First-principles data

With DFT-r2SCAN, we obtain for CaPb(BO3)2 (R-3) a computed E_gap of 2.58 eV. Calculations on SrMgHf2O6 (R3) with PBE0 yield a computed E_gap of 6.91 eV. With DFT-HSE06, we obtain for Pt2ZrSe6 (P-31m) a computed E_gap of 1.31 eV. With DFT-HSE06, we obtain for ordered In0.5Al0.5Sb (P-4m2) a computed E_gap of 1.26 eV. With DFT-r2SCAN, we obtain for Nd3Pd3Bi4 (I-43d) (remark: 4f levels left out) a computed E_gap of 0.00 eV. With DFT-PBE, we obtain for Li5Zn2Al (R-3m) a computed E_gap of 0.00 eV. Calculations on LiHCl2 (P63/mmc) with DFT-HSE06 yield a computed E_gap of 6.97 eV. With DFT-HSE06, we obtain for SnReF8 (P4/mmm) a computed E_gap of 2.78 eV.